Computed values

When an O vacancy near the interface of SiO2 on Si(001) (5.9 Å into the amorphous SiO2 from interface 1, total charge 0, reaction: Si-Si + a free H atom → Si• + H-Si, or a bridge of H) is calculated with HISS (remark: one path at one site in one model; an end point may not be fully relaxed; may include a change elsewhere in the stack; not checked against measurements), the energy of the final state relative to the neutral site alone and a free H atom is -0.78 eV.